Calculated properties

## cubic calcium chloride (No. 205)
DFT (r2SCAN) results
remark: without LO-TO splitting
highest zone-center phonon frequency: 238 cm-1

## rhombohedral BaGe(BO3)2 (No. 148), temperature: 300
Boltzmann equation in PET-MAD, on a structure that the potential relaxed and DFT didn't results
share of the lattice thermal conductivity that is tunnelling between modes at 300 K by the Boltzmann equation in a learned potential: 7 %
share of the heat-carrying phonons' scattering that is by four-phonon collisions at 300 K by the Boltzmann equation in a learned potential: 13 %
free path beyond which half of the heat is carried at 300 K by the Boltzmann equation in a learned potential: 16.8 nm

## rhombohedral Th3Pd3Au (No. 148)
DFT-PBE results
net magnetic moment: 0.00 μB/atom

## 1T-tantalum carbosulfide (No. 164)
r²SCAN+rVV10 results
net magnetic moment: 0.00 μB/atom

## tetragonal Li2CuBN2 (No. 136)
hybrid DFT (HSE06) results
formation energy: -0.59 eV/atom

## rhombohedral ScRh3H2 (No. 160)
DFT (r2SCAN) results
formation energy: -0.49 eV/atom

## trigonal thallium(I) tungstate (No. 164)
hybrid DFT (HSE06) results
theoretical band gap: 4.02 eV

## hexagonal LiSr(CO3)F (No. 174)
DFT (r2SCAN) results
largest coupling of a longitudinal thickness vibration: 16.9 %
largest longitudinal piezoelectric stress coefficient: 1.38 C/m²

## SrCa2O2(O2) (I4/mmm)
DFT (r2SCAN) results
volume: 14.1 Å³/atom

## rhombohedral Li2BeCl4 (No. 148)
DFT (r2SCAN) results
density: 1.72 g/cm³
energy above competing phases: 24 meV/atom
cohesive energy: 3.61 eV/atom

## rhombohedral Li3BiTe3 (No. 148)
a learned potential, quasi-harmonic to first order, on a structure that the potential relaxed and DFT didn't results
mean linear thermal expansion at 300 K by a learned potential: 19.9 10⁻⁶/K
mean Grüneisen parameter at 300 K by a learned potential: 1.18
thermal pressure coefficient at 300 K by a learned potential: 1.60 MPa/K
thermal expansion along a at 300 K by a learned potential: 27.6 10⁻⁶/K
thermal expansion along b at 300 K by a learned potential: 27.6 10⁻⁶/K
thermal expansion along c at 300 K by a learned potential: 4.5 10⁻⁶/K

## hexagonal Ti2AsN (No. 194)
DFT-PBEsol results
resistivity at 300 K of a square wire 8 nm wide: 49.2 μΩ cm

## CdSbS2Br (C2/m)
r²SCAN+D4, averaged at 300 K results
mean hole mass: 1.37 mₑ

## tetragonal YBi3O2S4 (No. 99)
r²SCAN+rVV10 results
density-of-states mass of the electrons: 1.15 mₑ
electron mass in the lightest direction: 0.21 mₑ
electrons' distance to the next band at their edge: 0.41 eV
density-of-states mass of the holes: 1.35 mₑ
hole mass in the lightest direction: 0.18 mₑ
holes' distance to the next band at their edge: 0.14 eV

## Bi2MoO6 (Fmm2)
hybrid DFT (HSE06) results
theoretical least direct gap: 3.39 eV

## CsSrCl3 (P4/mbm)
r²SCAN+rVV10 results
theoretical least direct gap: 5.94 eV

## monoclinic Rb2Lu2HfO6 (No. 8)
hybrid DFT (HSE06) results
theoretical band gap: 5.54 eV

## hexagonal BaGe3 (No. 194)
DFT-PBEsol results
volume: 24.6 Å³/atom

## Lu2CuS4 (Fd-3m)
DFT (r2SCAN) results
volume: 21.7 Å³/atom

## tetragonal Li2RhP2 (No. 127)
the learned potential PET-MAD, at its own relaxed structure and not DFT's results
volume in a learned potential, at its own relaxed structure: 14.13 Å³ per atom
formation energy in a learned potential, at its own relaxed structures: -0.842 eV per atom
energy above rivals in a learned potential, at its own relaxed structures: -41 meV per atom

## monoclinic aluminium vanadate (No. 12)
DFT (r2SCAN) results
formation energy: -2.83 eV/atom

## rhombohedral NaTa(BO3)2 (No. 148)
DFT (r2SCAN) results
density: 4.88 g/cm³
energy above competing phases: 20 meV/atom
cohesive energy: 6.58 eV/atom

## RbCuCdI6 (P2)
r²SCAN+rVV10 with independent particles and HSE06's gap, at long wavelengths results
long-wave birefringence by independent particles: 1.423
long-wave refractive index by independent particles: 2.50

## NaZn4P3 (R-3m)
r²SCAN, averaged at 300 K results
mean hole mass: 0.54 mₑ